DFT results

With optB88-vdW, we obtain for LiPdIn2 (Fm-3m) a density of states N(E) averaged over approximately E$_{F}$ ± 0.2 eV of 0.284 states/eV per atom and an avg. Fermi velocity v$_{F}$ of 10.91 10⁵ m/s.
Calculations on Ni3Sn2S2 (R-3m) (on the lattice of Rh3Sn2S2) with PW91 yield a density of states N(E) averaged over approximately E$_{F}$ ± 0.2 eV of 0.526 states/eV per atom.
Calculations on CsCl-type IrAl (under biaxial strain of -0.5% in the (001) plane) with DFT (r2SCAN) (remark: doubtful) yield a density of states N(E) averaged over approximately E$_{F}$ ± 0.2 eV of 0.216 states/eV per atom and an avg. Fermi velocity v$_{F}$ of 4.069 10⁵ m/s.
With optB88-vdW, we obtain for B2 WMo (Pm-3m) a density of states N(E) averaged over approximately E$_{F}$ ± 0.2 eV of 0.525 states/eV per atom, an avg. Fermi velocity v$_{F}$ of 6.330 10⁵ m/s, a direction-averaged Drude plasma frequency of 7.504 eV and a direction-averaged ρλ of 6.965 10⁻¹⁶ Ω m².
With DFT (r2SCAN), we obtain for ScPt2Sn (Fm-3m) a density of states N(E) averaged over approximately E$_{F}$ ± 0.2 eV of 0.481 states/eV per atom and an avg. Fermi velocity v$_{F}$ of 6.904 10⁵ m/s.
With DFT (r2SCAN), we obtain for AlB2-type ScB$_{2}$ (P6/mmm) (at 15 GPa) a density of states N(E) averaged over approximately E$_{F}$ ± 0.2 eV of 0.268 states/eV per atom and an avg. Fermi velocity v$_{F}$ of 6.512 10⁵ m/s.
With DFT-PBEsol, we obtain for C15 ZrZn2 (Fd-3m) a density of states N(E) averaged over approximately E$_{F}$ ± 0.2 eV of 1.231 states/eV per atom, a direction-averaged Drude plasma frequency of 4.043 eV and a direction-averaged ρλ of 9.712 10⁻¹⁶ Ω m².
Calculations on alpha-Ca (under biaxial strain of -3% in the (001) plane) with DFT (LDA) yield a density of states N(E) averaged over approximately E$_{F}$ ± 0.2 eV of 1.285 states/eV per atom, an avg. Fermi velocity v$_{F}$ of 3.335 10⁵ m/s, a direction-averaged Drude plasma frequency of 3.475 eV, a basal-plane Drude plasma energy ħω_p of 3.520 eV, a c-axis unscreened plasma energy of 3.383 eV and a direction-averaged ρλ of 13.25 10⁻¹⁶ Ω m².
With optB88-vdW, we obtain for MoSiC$_{2}$ (P$\bar{4}$m2) a density of states N(E) averaged over approximately E$_{F}$ ± 0.2 eV of 0.550 states/eV per atom.
Calculations on TaMoW$_{2}$ (P4/mmm) with DFT-PBEsol yield a density of states N(E) averaged over approximately E$_{F}$ ± 0.2 eV of 0.379 states/eV per atom, a modulus of rigidity (Hill average) of 127.2 GPa, a VRH-averaged elastic modulus E of 331.9 GPa, an elastic stiffness constant C$_{11}$ of 447.5 GPa, an elastic stiffness constant C$_{12}$ of 222.7 GPa and an elastic stiffness constant C$_{13}$ of 182.1 GPa.
Calculations on tetra-auricupride (AuCu) (under biaxial strain of +1.5% in the (001) plane) with DFT-PBEsol yield a density of states N(E) averaged over approximately E$_{F}$ ± 0.2 eV of 0.311 states/eV per atom, an avg. Fermi velocity v$_{F}$ of 11.18 10⁵ m/s, a direction-averaged Drude plasma frequency of 8.647 eV, a basal-plane Drude plasma energy ħω_p of 8.761 eV, a c-axis unscreened plasma energy of 8.415 eV and a direction-averaged ρλ of 7.726 10⁻¹⁶ Ω m².
Calculations on InBNSb (R3m) with DFT (LDA) yield a density of states N(E) averaged over approximately E$_{F}$ ± 0.2 eV of 0.121 states/eV per atom.